evGW@r2SCAN run on tetragonal ZnMgO₂ (space group I4̄2d, No. 122), (001) in-plane biaxial strain of +1.5% finished: calculated band gap = 5.00 eV [experiment: Mg0.5Zn0.5O (alloy): band gap 4.5 eV (film)]
PBEsol run on trigonal PbGeSeO₆ (space group P312, No. 149) (remark: doubtful: two programs disagree under PBEsol) finished: calculated band gap = 1.55 eV
PET-MAD-S 1.6 (machine-learned potential) run on tetragonal HgCuAgGeS₄ (space group I4̄, No. 82), -2% uniaxial strain parallel to [100] finished: volume = 21.4 Å³/atom
SevenNet-l3i5 (machine-learned potential) run on tetragonal Ca₄K₂RbCsSb₄ (space group I4mm, No. 107) finished: volume = 41.2 Å³/atom
GLLB-SC run on orthorhombic MgPb₂Se₃ (space group Immm, No. 71) finished: hole mass (harmonic mean over directions) = 0.243 m_e
LDA run on SrAg2Te2 (space group I4/mmm) (remark: doubtful: it includes the strain energy of another functional's geometry) finished: formation energy = -0.62 eV/atom
PBEsol+D3(BJ) run on monoclinic KRb₂I₃Br₆ (space group C2/m, No. 12) (remark: doubtful) finished: hole mass (harmonic mean over directions) = 1.008 m_e
LDA run on monoclinic Sn₂Hg₅S₇ (space group C2/m, No. 12), under 2 GPa pressure finished: density of states within about 0.4 eV of the Fermi level = 0.244 states/eV per atom
PBEsol run on rhombohedral Zn₃Be₂S₅ (space group R3m, No. 160), under uniaxial strain of +2.4% in the [0001] direction, other dimensions fixed finished: energy relative to the unstrained cell = 4.887 meV/atom, uniaxial stress, positive in tension = 3.950 GPa
PET-OMat-S (machine-learned potential) run on LuNb2Al4 (space group I4/mmm) finished: volume = 18.4 Å³/atom
r2SCAN+D3(BJ) run on monoclinic TiHf₂Te₆ (space group C2/m, No. 12), (100) in-plane biaxial strain of -2% finished: volume = 29.7 Å³/atom
PET-MAD-S 1.6 (machine-learned potential) run on MgAu2GeSe4 (space group I-42m) finished: lowest optical phonon at the zone centre (negative if imaginary) = -38.13 cm⁻¹
r2SCAN run on hexagonal SnCoMg₂ (space group P6₃/mmc, No. 194), (0001) in-plane biaxial strain of +1% finished: volume = 18.3 Å³/atom
r2SCAN run on hexagonal Ni₁₅Pt (space group P6̄m2, No. 187) finished: formation energy = 0.03 eV/atom
HSEsol run on Y4BiS3 (space group I4/mmm) finished: bulk modulus = 89 GPa
r2SCAN run on monoclinic SnSr₂O₄ (space group P2₁/c, No. 14), +0.8% uniaxial strain parallel to [010] finished: longest distance from O to its first shell of neighbours = 1.985 Å, mean transverse strain = -0.236 %